Simulation summary

Within HSE06 on r²SCAN geometries, an O atom (bonded to 1 In and 2 Ga; 1.77 Å from the defect) at interstitial H (charge +1; as a hydroxyl; nearest metals Ga at 2.3 Å, Ga at 2.5 Å, Ga at 2.6 Å, Ga at 2.7 Å and Ga at 2.9 Å) in amorphous In-Ga oxide (In:Ga = 1:5) (remark: such values missed their lab check; a learned potential made the glass) is found to have a ¹⁷O NMR quadrupolar coupling parameter C_Q of 4.19 MHz.